| crystal | system | theory | remark | initial-state O 1s binding-energy shift (relative to its element's mean in the defect-free film) [eV] | initial-state O 1s binding-energy shift (relative to the same atom without the defect) [eV] |
|---|---|---|---|---|---|
| a-InGaZnO$_{4}$ (cooling rate 270 K/ps) | O atom (bonded to 1 In, 1 Ga and 1 Zn; 3.38 Å from the defect) at an O vacancy (charge 0; the missing O was bonded to 2 In, 1 Ga and 1 Zn; nearest metals Ga at 1.5 Å, Zn at 2.2 Å, In at 2.3 Å, In at 2.8 Å and Ga at 3.3 Å) | DFT-r2SCAN | not checked against measurements; a learned potential made the glass; with the core hole its sign may differ | -0.14 | -0.10 |